{"compound": "a-WO3 surface (4.1 OH nm⁻²) representing the native oxide of tungsten", "system": "reaction Ru(tmm)(CO)3 → Ru(tmm)(CO)2* + CO (Ru(tmm)(CO)3 = tricarbonyl(trimethylenemethane)ruthenium) at a full inhibitor layer of acetic acid (bound by AcOH + OH* → C2H3O2* + H2O; 3.4 per nm²), less one molecule per cell,, 1.46 nm² supercell", "method": "HSE06-D3(BJ)//r2SCAN+rVV10", "remark": "not checked against measurements; from a constrained structure, not a true saddle; one patch of a glass that a learned potential made", "transition-state energy (relative to the separated reactants) [eV]": 1.21, "activation barrier (from the adsorbed state) [eV]": 2.11, "shift of the transition-state energy by the inhibitor (inhibited less uninhibited surface, each at its best site) [eV]": 0.16}
{"compound": "product complex of the gas-phase reaction Si(CH3)3(NHSi(CH3)3) + HOSiH2OSiH2OH → Si(CH3)3(OSiH2OSiH2OH) + Si(CH3)3(NH2)", "system": "singlet; second reactant: a molecular model of a pair of neighbouring silanols; surface modeled: silica", "method": "ωB97X-D3(BJ)", "H-N distance (bond that the reaction forms) [Å]": 1.02, "H-N Mayer bond order (bond that the reaction forms)": 0.93}
{"compound": "amorphous In-Ga-Zn oxide (In:Ga:Zn = 3:1:2)", "system": "Zn atom (bonded to 4 O; 3.54 Å from the defect) at an O vacancy holding one H (charge +1; as H on metal; the missing O was bonded to 2 In, 1 Ga and 1 Zn; nearest metals Zn at 2.0 Å, In at 2.1 Å, Ga at 2.3 Å, In at 2.5 Å and Zn at 3.2 Å)", "method": "r2SCAN", "remark": "not checked against measurements; a learned potential made the glass; without the cell's charged background, about 0.2 eV higher per unit of positive charge; with the core hole its sign may differ", "initial-state Zn 1s binding-energy shift (relative to its element's mean in the defect-free film) [eV]": 0.41, "initial-state Zn 1s binding-energy shift (relative to the same atom without the defect) [eV]": 0.06}
{"compound": "Ga-Zn-O in the amorphous phase (Ga:Zn at. ratio 1:5)", "system": "Zn atom (neighbours O at 1.87, 1.95, 1.96 and 2.01 Å; nearest metal Zn at 2.88 Å; 2.41 Å from the defect) at an O vacancy (charge +1; the missing O was bonded to 4 Zn; nearest metals Zn at 1.8 Å, Zn at 1.9 Å, Zn at 2.4 Å, Zn at 3.0 Å and Zn at 3.1 Å)", "method": "r2SCAN", "remark": "not checked against measurements; a learned potential made the glass; the isotropic part lacks core polarization; this form is never the stable one in HSE06", "isotropic ⁶⁷Zn hyperfine coupling [MHz]": -7.6, "principal ⁶⁷Zn hyperfine value (smallest in size) [MHz]": -6.8, "principal ⁶⁷Zn hyperfine value (middle in size) [MHz]": -7.4, "principal ⁶⁷Zn hyperfine value (largest in size) [MHz]": -8.7}